Calculations on a (001)-oriented surface of TiMoSi4 (C2/m) (14.1 Å thick film) with HSE03 yield an average DOS within approximately ±0.2 eV of the Fermi level of 0.426 states/eV per atom. With MACE-MPA-0+D3(BJ) (machine-learned potential), we obtain for NaLi5O6 (R32) a volume per atom of 9.4 Å³ per atom. With r²SCAN, we obtain for MgY2 (Cmcm) a lattice parameter along the a axis of 3.765 Å, a lattice parameter b of 17.18 Å, a cell length c of 5.472 Å, a ρ_calc of 3.794 g cm⁻³, a mean nearest-neighbour (NN) spacing of 3.297 Å and a shortest interatomic distance of 3.293 Å. With r²SCAN, we obtain for a (100)-oriented surface of potassium tetrahydroborate (P42/nmc) (7.0 Å thick film) a calculated direct gap Eg,dir of 5.910 eV. With HSE, we obtain for a (11-20)-oriented surface of CsLuTe2 (P63/mmc) (11.0 Å thick film) a valence band maximum below the vacuum level of 4.39 eV. With HSE, we obtain for a neutral Sb interstitial in Ga6P3As2Sb (Pmm2) (24-atom cell) a calculated E_LUMO − E_HOMO of 0.000 eV. With BLYP, we obtain for a neutral Pt vacancy in Ir3PtGe4 (Pm) (32-atom cell) an average DOS within approximately ±0.4 eV of the Fermi level of 0.360 states/eV per atom. Calculations on Y3AgZn2 (P4/mmm) with PET-OMAD-S (machine-learned potential) yield a formation energy from the elements of -0.36 eV atom⁻¹.